Computed values

Compound	Case	Theory	Remark	Result
amorphous HfO2	Ca on Hf's site	HSE06 hybrid DFT	this method missed its lab check; a learned potential made the glass	σ of the vertical level E − EV over sites, q = -1 → -2 0.20 eV
amorphous La₂Si₂O₇	Agᵢ center	HSE06 hybrid DFT	this method missed its lab check; a learned potential made the glass	σ of the vertical level E − EV over sites, q = +2 → +1 0.17 eV; σ of the vertical level E − EV over sites, q = 0 → +1 0.39 eV; σ of the vertical level E − EV over sites, q = 0 → -1 0.29 eV; σ of the vertical level E − EV over sites, q = -1 → 0 0.63 eV
amorphous In₂O₃	N_O center	HSE06 hybrid DFT	this method missed its lab check; a learned potential made the glass; often inside a band	σ of the vertical level E − EV over sites, q = 0 → -1 0.30 eV
amorphous HfSiO₄	Agᵢ center	HSE06 hybrid DFT	this method missed its lab check; a learned potential made the glass; only 3 of 6 sites gave a value	σ of the vertical level E − EV over sites, q = +2 → +1 0.56 eV
amorphous Al₂HfO₅	Cu_Al center	HSE06 hybrid DFT	this method missed its lab check; a learned potential made the glass; only 3 of 6 sites gave a value	σ of the vertical level E − EV over sites, q = +1 → 0 1.00 eV
amorphous LaAlO3	interstitial Cl	HSE06 hybrid DFT	this method missed its lab check; a learned potential made the glass	σ of the vertical level E − EV over sites, q = 0 → -1 0.39 eV
amorphous SiN₁.₃₃₃	Ni_Si center	HSE06 hybrid DFT	this method missed its lab check in oxides; a learned potential made the glass	σ of the vertical level E − EV over sites, q = -1 → -2 0.30 eV; σ of the vertical level E − EV over sites, q = -2 → -1 0.22 eV; σ of the vertical level E − EV over sites, q = -3 → -2 0.50 eV
amorphous ZrO2	Co on Zr's site	HSE06 hybrid DFT	this method missed its lab check; a learned potential made the glass	σ of the vertical level E − EV over sites, q = -1 → 0 0.15 eV; σ of the vertical level E − EV over sites, q = -1 → -2 0.23 eV; σ of the vertical level E − EV over sites, q = -2 → -1 0.17 eV; σ of the vertical level E − EV over sites, q = -3 → -2 0.27 eV